Calculated properties

crystal  case  functional  remark  result
isolated neutral B–Ar atom pair  lowest-energy state found, classical scattering from the repulsive branch, as a function of c.m. collision energy  scalar-relativistic LDA  not checked against measurements  diffusion cross section at 100 eV 2.04 Å²; diffusion cross section at 300 eV 1.01 Å²; diffusion cross section at 1000 eV 0.391 Å²; diffusion cross section at 3000 eV 0.144 Å²
isolated neutral He–Ta atom pair  lowest-energy state found, classical scattering from the repulsive branch, as a function of c.m. collision energy  scalar-relativistic r2SCAN  not checked against measurements  diffusion cross section at 100 eV 1.73 Å²; diffusion cross section at 300 eV 0.896 Å²; diffusion cross section at 1000 eV 0.385 Å²; diffusion cross section at 3000 eV 0.155 Å²
an isolated pair of neutral V and Y atoms  lowest electronic state found, classical scattering by the repulsive part of the potential, by centre-of-mass energy  scalar-relativistic CCSD(T)  not checked against measurements; less sure, as one determinant describes the pair poorly  diffusion cross section at 100 eV 3.89 Å²; diffusion cross section at 300 eV 2.43 Å²; diffusion cross section at 1000 eV 1.31 Å²; diffusion cross section at 3000 eV 0.650 Å²
isolated neutral Ne–Sc atom pair  lowest-energy state found, classical scattering from the repulsive branch, as a function of c.m. collision energy  scalar-relativistic MP2  not checked against measurements  diffusion cross section at 100 eV 2.59 Å²; diffusion cross section at 300 eV 1.38 Å²; diffusion cross section at 1000 eV 0.654 Å²; diffusion cross section at 3000 eV 0.271 Å²
isolated neutral Cr–Se atom pair  lowest-energy state found, classical scattering from the repulsive branch, as a function of c.m. collision energy  scalar-relativistic MP2  not checked against measurements  diffusion cross section at 100 eV 3.79 Å²; diffusion cross section at 300 eV 2.34 Å²; diffusion cross section at 1000 eV 1.20 Å²
an isolated pair of neutral Br and Lu atoms  lowest electronic state found, classical scattering by the repulsive part of the potential, by centre-of-mass energy  scalar-relativistic r2SCAN  not checked against measurements  diffusion cross section at 100 eV 4.91 Å²; diffusion cross section at 300 eV 3.09 Å²; diffusion cross section at 1000 eV 1.72 Å²; diffusion cross section at 3000 eV 0.963 Å²
isolated neutral Rb–Sb atom pair  lowest-energy state found, classical scattering from the repulsive branch, as a function of c.m. collision energy  scalar-relativistic LDA  not checked against measurements  diffusion cross section at 100 eV 5.40 Å²; diffusion cross section at 300 eV 3.31 Å²; diffusion cross section at 1000 eV 1.83 Å²; diffusion cross section at 3000 eV 0.958 Å²
isolated neutral B–C atom pair  lowest-energy state found, classical scattering from the repulsive branch, as a function of c.m. collision energy  scalar-relativistic LDA  not checked against measurements  diffusion cross section at 100 eV 1.03 Å²; diffusion cross section at 300 eV 0.443 Å²; diffusion cross section at 1000 eV 0.155 Å²; diffusion cross section at 3000 eV 0.0467 Å²
isolated neutral Y–Hg atom pair  lowest-energy state found, classical scattering from the repulsive branch, as a function of c.m. collision energy  scalar-relativistic MP2  not checked against measurements; less sure, as one determinant describes the pair poorly  diffusion cross section at 100 eV 5.43 Å²
an isolated pair of neutral C and Cr atoms  lowest electronic state found, classical scattering by the repulsive part of the potential, by centre-of-mass energy  scalar-relativistic r2SCAN  not checked against measurements  diffusion cross section at 100 eV 1.83 Å²; diffusion cross section at 300 eV 1.07 Å²; diffusion cross section at 1000 eV 0.483 Å²; diffusion cross section at 3000 eV 0.194 Å²
isolated neutral B–Pt atom pair  lowest-energy state found, classical scattering from the repulsive branch, as a function of c.m. collision energy  scalar-relativistic Hartree-Fock  not checked against measurements  diffusion cross section at 100 eV 2.54 Å²; diffusion cross section at 300 eV 1.53 Å²; diffusion cross section at 1000 eV 0.743 Å²; diffusion cross section at 3000 eV 0.339 Å²
isolated neutral N–V atom pair  lowest-energy state found, classical scattering from the repulsive branch, as a function of c.m. collision energy  scalar-relativistic ωB97M-V  not checked against measurements  diffusion cross section at 100 eV 1.90 Å²; diffusion cross section at 300 eV 1.14 Å²; diffusion cross section at 1000 eV 0.531 Å²; diffusion cross section at 3000 eV 0.215 Å²
isolated neutral O–Ge atom pair  lowest-energy state found, classical scattering from the repulsive branch, as a function of c.m. collision energy  scalar-relativistic CCSD(T)  not checked against measurements  diffusion cross section at 100 eV 2.41 Å²; diffusion cross section at 300 eV 1.40 Å²; diffusion cross section at 1000 eV 0.658 Å²; diffusion cross section at 3000 eV 0.296 Å²
an isolated pair of neutral Cl and Kr atoms  lowest electronic state found, classical scattering by the repulsive part of the potential, by centre-of-mass energy  scalar-relativistic LDA  not checked against measurements  diffusion cross section at 100 eV 4.04 Å²; diffusion cross section at 300 eV 2.37 Å²; diffusion cross section at 1000 eV 1.13 Å²; diffusion cross section at 3000 eV 0.541 Å²
isolated neutral Br–La atom pair  lowest-energy state found, classical scattering from the repulsive branch, as a function of c.m. collision energy  scalar-relativistic ωB97M-V  not checked against measurements  diffusion cross section at 100 eV 5.59 Å²; diffusion cross section at 300 eV 3.41 Å²; diffusion cross section at 1000 eV 1.83 Å²; diffusion cross section at 3000 eV 0.962 Å²
an isolated pair of neutral Mo and Ag atoms  lowest electronic state found, classical scattering by the repulsive part of the potential, by centre-of-mass energy  scalar-relativistic PBE0  not checked against measurements  diffusion cross section at 100 eV 4.86 Å²; diffusion cross section at 300 eV 3.11 Å²; diffusion cross section at 1000 eV 1.81 Å²; diffusion cross section at 3000 eV 0.981 Å²
isolated neutral K–I atom pair  lowest-energy state found, classical scattering from the repulsive branch, as a function of c.m. collision energy  scalar-relativistic Hartree-Fock  not checked against measurements  diffusion cross section at 100 eV 5.26 Å²; diffusion cross section at 300 eV 3.02 Å²; diffusion cross section at 1000 eV 1.47 Å²; diffusion cross section at 3000 eV 0.715 Å²
isolated neutral Ni–Ta atom pair  lowest-energy state found, classical scattering from the repulsive branch, as a function of c.m. collision energy  scalar-relativistic LDA  not checked against measurements  diffusion cross section at 100 eV 3.91 Å²; diffusion cross section at 300 eV 2.61 Å²; diffusion cross section at 1000 eV 1.55 Å²; diffusion cross section at 3000 eV 0.872 Å²
an isolated pair of neutral Na and Y atoms  lowest electronic state found, classical scattering by the repulsive part of the potential, by centre-of-mass energy  scalar-relativistic MP2  not checked against measurements  diffusion cross section at 100 eV 3.48 Å²; diffusion cross section at 300 eV 1.90 Å²; diffusion cross section at 1000 eV 0.942 Å²; diffusion cross section at 3000 eV 0.429 Å²
isolated neutral Mg–Ta atom pair  lowest-energy state found, classical scattering from the repulsive branch, as a function of c.m. collision energy  scalar-relativistic Hartree-Fock  not checked against measurements  diffusion cross section at 100 eV 3.88 Å²; diffusion cross section at 300 eV 2.25 Å²; diffusion cross section at 1000 eV 1.14 Å²; diffusion cross section at 3000 eV 0.573 Å²
isolated neutral Ar–Hg atom pair  lowest-energy state found, classical scattering from the repulsive branch, as a function of c.m. collision energy  scalar-relativistic CCSD(T)  not checked against measurements  diffusion cross section at 100 eV 4.61 Å²; diffusion cross section at 300 eV 2.80 Å²; diffusion cross section at 1000 eV 1.52 Å²
isolated neutral Al–Rh atom pair  lowest-energy state found, classical scattering from the repulsive branch, as a function of c.m. collision energy  scalar-relativistic PBE0  not checked against measurements  diffusion cross section at 100 eV 3.56 Å²; diffusion cross section at 300 eV 2.18 Å²; diffusion cross section at 1000 eV 1.09 Å²; diffusion cross section at 3000 eV 0.521 Å²
isolated neutral Zn–Ga atom pair  lowest-energy state found, classical scattering from the repulsive branch, as a function of c.m. collision energy  scalar-relativistic MP2  not checked against measurements; less sure, as one determinant describes the pair poorly  diffusion cross section at 300 eV 2.31 Å²
isolated neutral Ga–Os atom pair  lowest-energy state found, classical scattering from the repulsive branch, as a function of c.m. collision energy  scalar-relativistic r2SCAN  not checked against measurements  diffusion cross section at 100 eV 4.50 Å²; diffusion cross section at 300 eV 2.90 Å²; diffusion cross section at 1000 eV 1.66 Å²; diffusion cross section at 3000 eV 0.937 Å²